Computed values

compound & symmetry & functional & volume [Å3/atom] \\
\hline
CoRu$_3$Ge$_2$Si$_2$ & No. 6 & MACE-MPA-0 (machine-learned potential) & 14.0 \\
CdSc$_2$O$_4$ & No. 82 & SevenNet-l3i5 (machine-learned potential) & 17.5 \\